DFT results

one-shot HSE06 on r²SCAN+rVV10 orbitals and geometries gives a slab model of the orthorhombic Pbcn Hf0.5Zr0.5O2 (010) surface (free-standing, 4 cation layers) (Miller indices referred to a 4.9 × 5.7 × 5.2 Å cell, alternating Hf and Zr planes, clean surface) (remark: this method missed its lab check; the k-mesh can miss a band edge) an ionisation energy from the bulk band edge (face with the higher vacuum level) of 8.74 eV and a bulk-based ionization potential (IP) of the surface with lower E_vac of 8.57 eV.
HSE06 on r²SCAN+rVV10 geometries predicts that an unsupported 6-cation-layer ZrO2 (110) slab cleaved from the tetragonal P42/nmc phase (symmetry-constrained bare slab at +1.5% biaxial strain, indexed to a 3.6 × 3.6 × 5.2 Å cell) (remark: not checked against measurements; keeps its phase only while its symmetry is held; the k-mesh can miss a band edge) has an ionisation energy (mean of both faces) of 7.92 eV, a mean electron affinity of the two faces of 3.41 eV and a theoretical bandgap energy (counting any surface states) of 4.52 eV.
HSE06 on r²SCAN+rVV10 geometries predicts that an isolated slab with 6 metal-atom layers built from bulk P21/c HfO2 in the (100) orientation (HF uptake: 1 per 27 Å² per face) (remark: this method missed its lab check; sensitive to the arrangement of H; the k-mesh can miss a band edge) has a bulk-referenced ionization potential (average of the two surfaces) of 9.10 eV.